Calculated properties

1. Ag1 Pt1 Rh1 (space group P2/m), periodic 1/1 multilayer: HSE formation energy from the elements 0.09 eV/atom
2. SrMg2AsP (space group Cmmm), 1 + 1 superlattice: r²SCAN formation energy from the elements -1.02 eV/atom
3. Ca1 Mg2 Se3 (space group P-3m1): HSE formation energy from the elements -1.65 eV/atom
4. Mn1 Ni5 (space group Amm2): MACE-MPA-0 (machine-learned potential) formation energy from the elements -0.02 eV/atom